DFT results

## nickel interstitial in amorphous InGaZnO4, net charge +2, mean of the cells
PBEsol on r²SCAN geometries results
remark: not checked against measurements; a learned potential made the glass
effective migration barrier over 10 Å, measured from the lowest site: 1.94 eV

## interstitial Mn in organosilicate glass (SiCOH) with a CH3/Si ratio of 2/3, net charge +1, mean of the cells
HSE06 on r²SCAN geometries results
remark: not checked against measurements; the glass is a bond-switching model
effective migration barrier over 10 Å, measured from the lowest site: 0.71 eV

## lithium interstitial in amorphous HfO2, net charge +1, mean of the cells
r²SCAN+rVV10 on r²SCAN geometries results
remark: not checked against measurements; a learned potential made the glass; a lower path may be missing
effective migration barrier over 10 Å, measured from the lowest site: 1.98 eV

## an extra Ti atom in amorphous HfAl2O5, charge 0, mean over cells
DD-PBE0 on r²SCAN geometries results
remark: not checked against measurements; a learned potential made the glass; an electronic state is unsure; a lower path may be missing; charge or spin leaves the guest in some cells
effective migration barrier over 10 Å, measured from the lowest site: 3.07 eV

## titanium interstitial in amorphous LaAlO3, net charge +1, mean of the cells
r²SCAN results
remark: not checked against measurements; a learned potential made the glass; charge or spin leaves the guest in some cells; an electronic state is unsure
effective migration barrier over 10 Å, measured from the lowest site: 2.97 eV

## an extra Ni atom in amorphous In2O3, charge +3, mean over cells
r²SCAN+rVV10 on r²SCAN geometries results
remark: not checked against measurements; a learned potential made the glass; a lower path may be missing
effective migration barrier over 10 Å, measured from the lowest site: 2.76 eV

## platinum interstitial in amorphous InGaZnO4, net charge +2, mean of the cells
r²SCAN+rVV10 on r²SCAN geometries results
remark: not checked against measurements; a learned potential made the glass
effective migration barrier over 10 Å, measured from the lowest site: 3.26 eV

## an extra Co atom in phosphosilicate glass with one P to eight Si, charge 0, mean over cells
DD-PBE0 on r²SCAN geometries results
remark: not checked against measurements; the glass is a bond-switching model; a lower path may be missing; an electronic state is unsure
effective migration barrier over 10 Å, measured from the lowest site: 2.99 eV

## an extra Ni atom in amorphous Al2SiO5, charge 0, mean over cells
PBEsol on r²SCAN geometries results
remark: not checked against measurements; a learned potential made the glass
effective migration barrier over 10 Å, measured from the lowest site: 1.54 eV

## an extra W atom in amorphous TiO2, charge +6, mean over cells
HSE06 on r²SCAN geometries results
remark: not checked against measurements; a learned potential made the glass; a saddle is unconfirmed; a lower path may be missing
effective migration barrier over 10 Å, measured from the lowest site: 5.06 eV

## an extra Ni atom in fluorosilicate glass (SiOF) with 7% F, charge +1, mean over cells
PBEsol on r²SCAN geometries results
remark: not checked against measurements; the glass is a bond-switching model
effective migration barrier over 10 Å, measured from the lowest site: 0.83 eV

## an extra Ni atom in amorphous Si4O5N2, charge +1, mean over cells
r²SCAN results
remark: not checked against measurements; a learned potential made the glass
effective migration barrier over 10 Å, measured from the lowest site: 1.84 eV